Calculations on a (110) slab of sodium calcium antimonide (NaCaSb) [P4/nmm, No. 129] with r2SCAN (remark: may be polar) yield a specific surface energy of 0.7 J/m2.
Calculations on the (110) surface of GeV2S4 [Fd-3m] with r2SCAN yield a specific surface energy of 0.7 J/m2.
Calculations on a (010) slab of BaSbTe3 [P2_12_12_1, No. 19] with r2SCAN yield a specific surface energy of 0.3 J/m2.
With r2SCAN+rVV10, we obtain for a (10-12) slab of GdBrF [P6_3mc, No. 186] (remark: may be polar) a specific surface energy of 0.4 J/m2.
With PBEsol, we obtain for a (10-11) slab of intermetallic Hf2Ni9Sn [P-3m1, No. 164] (ISPIN = 1) a specific surface energy of 2.3 J/m2.
Calculations on the (01-15) surface of GaVO2 [R-3m] with r2SCAN yield a specific surface energy of 1.1 J/m2.
With r2SCAN+rVV10, we obtain for a (0001) slab of rubidium potassium iodide (Rb2KI2) [P3m1, No. 156] a specific surface energy of 0.1 J/m2.
With r2SCAN, we obtain for a (001) slab of Th2Ag2N2TeSe [P4/nmm, No. 129] a specific surface energy of 0.6 J/m2.
With r2SCAN+rVV10, we obtain for the (331) surface of InGa3As4 [P-43m] (remark: may be polar) a specific surface energy of 0.9 J/m2.
Calculations on a (10-17) slab of beryllium nickel oxide (BeNi3O4) [R3m, No. 160] with r2SCAN (remark: may be polar) yield a specific surface energy of 0.9 J/m2.
With r2SCAN, we obtain for a (100) slab of intermetallic MnCo8 [I4/mmm, No. 139] a specific surface energy of 2.5 J/m2.
Calculations on a (0001) slab of lithium iron aluminum hydride (LiFeAlH6) [R3, No. 146] (ISPIN = 1) with r2SCAN (remark: may be polar) yield a specific surface energy of 0.7 J/m2.
Calculations on a (001) slab of Ac2O2Se [I4/mmm, No. 139] with r2SCAN+rVV10 yield a specific surface energy of 0.9 J/m2.
Calculations on a (210) slab of scandium nickel ruthenium silicide (Sc6Ni8Ru8Si7) [Fm-3m, No. 225] (ISPIN = 1) with r2SCAN yield a specific surface energy of 2.2 J/m2.
With r2SCAN, we obtain for the (10-11) surface of AgCrS2 [P63mc] (remark: may be polar) a specific surface energy of 0.6 J/m2.
With r2SCAN, we obtain for a (001) slab of Mn2MgNa2P2H2 [I4/mmm, No. 139] a specific surface energy of 0.4 J/m2.
With r2SCAN, we obtain for a (001) slab of MgB2C6 [P2_1/c, No. 14] a specific surface energy of 0.9 J/m2.
Calculations on a (111) slab of Li8O13S3 [Fm-3c, No. 226] with r2SCAN yield a specific surface energy of 0.2 J/m2.
With r2SCAN, we obtain for a (10-14) slab of CdNa2K2SbAs [R3m, No. 160] a specific surface energy of 0.2 J/m2.
Calculations on a (10-10) slab of intermetallic Co2Rh [P6_3/mmc, No. 194] with r2SCAN yield a specific surface energy of 2.3 J/m2.
Calculations on the (010) surface of MnGa2Cl8 [Pc] with r2SCAN+U+rVV10 yield a specific surface energy of 0.1 J/m2.
Calculations on a (0001) slab of VNb3TiTe2Se6 [P6_3/mmc, No. 194] with PBEsol yield a specific surface energy of 0.7 J/m2.
Calculations on the (10-11) surface of TiMoN2 [P63/mmc] with r2SCAN yield a specific surface energy of 1.1 J/m2.
Calculations on a (211) slab of SnAlCo2Fe2NbZr [P-4m2, No. 115] with r2SCAN+rVV10 yield a specific surface energy of 2.5 J/m2.